Within r2SCAN+rVV10, a ZrN(100)/Zr2Se(100) stack is found to have a separation work of 1.30 J m-2, a closest atomic contact across the interface of 2.28 Å and a contact potential difference (CPD) of -1.75 eV.
orthorhombic Ca4Sn3Ge in Pmm2 was studied in GGA-PBEsol, where its shear modulus equals 27 GPa and its modulus of elasticity equals 67 GPa.
Within r2SCAN+rVV10, a hexagonal Co(10-10)/BiOBr(001) stack is found to have a closest atomic contact across the interface of 2.48 Å and an interface dipole of 0.345 eV.
an Ag(100)/YPO4(100) stack, lattice match 2 was studied in r2SCAN+rVV10 with HSE06 band edges (remark: this method failed a lab check: a barrier's change between two metals on one substrate), where its electron barrier height equals 3.28 eV and its hole barrier height equals 4.59 eV.
AlSb(110) with a ZnTe(110) overlayer was studied in r2SCAN+rVV10 with HSE06 band edges, where its valence band offset ΔE_v (positive if lower in AlSb) equals -0.378 eV and its conduction band offset ΔE_c (positive if lower in AlSb) equals 0.102 eV.
Within r2SCAN+rVV10, a NiAs(10-10)/Cu(110) stack, lattice match 2 is found to have a separation work of 2.44 J m-2, a closest atomic contact across the interface of 2.33 Å and a contact potential difference (CPD) of 0.557 eV.
Within a fit to the RPA's screening (on r2SCAN's bands), rhombohedral yttrium scandate (YScO3) in R-3 is found to have an inverse screening radius of 1.44 Å⁻¹.
Within r2SCAN+rVV10, Fm-3m NaI(100) on R-3m Ca2AsI(10-14) is found to have a separation work of 0.614 J m-2, a closest atomic contact across the interface of 2.91 Å and an interface dipole of -0.276 eV.
Within r2SCAN+rVV10 with HSE06 band edges, R-3 MgPdF6(0001) on R-3m SrNiF6(11-20) is found to have a valence band offset ΔE_v (positive if lower in SrNiF6) of 1.59 eV and a conduction band offset ΔE_c (positive if lower in SrNiF6) of 2.00 eV.
Within r2SCAN+rVV10 with HSE06 band edges, NiPS3(001) with a CrCl3(0001) overlayer is found to have a valence band offset ΔE_v (positive if lower in NiPS3) of -1.49 eV and a conduction band offset ΔE_c (positive if lower in NiPS3) of -0.571 eV.
a CaO(100)/Y3Al5O12(110) stack was studied in r2SCAN+rVV10, where its closest atomic contact across the interface equals 1.78 Å.
Within r2SCAN+rVV10, Fm-3m Ir(111) on P-3m1 MgCl2(0001) is found to have a closest atomic contact across the interface of 3.39 Å and an interface dipole of 0.686 eV.